Mo₃B (#63) / r2SCAN meta-GGA / crystal density: 9.43 g/cm³ / energy above the lowest-energy combination of other phases: 79 meV per atom / cohesive energy per atom: 5.95 eV per atom / density of states at the Fermi level: 0.62 per eV per atom
Fr5Pb2F9 (R32) / r2SCAN meta-GGA / formation energy: -2.69 eV per atom
basic lead chromate (#12) / r2SCAN meta-GGA / computed smallest direct gap: 2.17 eV
TaVB4 (P6/mmm) / DFT (PBE) / formation energy: -0.70 eV per atom